DFT results

compound; space group; functional; refractive index at 589 nm (across c); refractive index at 589 nm (along c)
Ca3CdS4; P4/mmm; r²SCAN shifted to the HSE06 gap; 2.43; 2.40